DFT results

r2SCAN+rVV10 predicts that a freestanding (101)-oriented tetragonal ZrO2 (P42/nmc) thin film with a thickness of 3 cation layers (indexed with a = 3.6 Å, b = 3.6 Å, c = 5.2 Å, coverage of 4 H2O per 45 Å² on each surface) (remark: this method missed its lab check) has a specific surface energy (mean of both faces, relative to the crystal and free H2O at 0 K) of -0.30 J/m² and a binding energy per adsorbed H2O relative to the pristine film (negative for favorable binding) of -1.243 eV.

r2SCAN on r2SCAN+rVV10 geometries gives a freestanding Hf0.5Zr0.5O2 membrane with (-111) faces and 3 cation layers, derived from the monoclinic P21/c polymorph (Hf and Zr on alternate atomic planes, top and bottom surfaces each with 4 × (2 F in place of one O) per 44 Å² cell) (remark: not checked against measurements) a specific surface energy (mean of both faces, relative to the crystal and free HF and H2O at 0 K) of -1.23 J/m², an energy with respect to the bulk monoclinic (P21/c) phase and isolated HF and H2O molecules at 0 K of -563.0 meV per cation, an oxygen-to-fluorine substitution energy of the bare film per O replaced by 2 F (reactant HF, byproduct H2O, negative if favorable) of -1.667 eV and an absolute difference in E_vac between the top and bottom surfaces of 0.02 eV.

one-shot HSE06 on r2SCAN+rVV10 orbitals and geometries gives a free-standing (211) film of 5 cation layers cut from antipolar orthorhombic (Pbca) HfO2 (indexed on a 10.0 × 5.2 × 5.0 Å cell, at +1.5% biaxial strain, bare) (remark: not checked against measurements) a specific surface energy (mean of both faces, relative to the equally strained crystal) of 1.31 J/m², an energy difference ΔE relative to the undeformed monoclinic (P21/c) bulk crystal of 451.8 meV per cation and an E_bulk(parent crystal, same strain) − E_bulk(monoclinic P21/c, unstrained) of 73.7 meV per cation.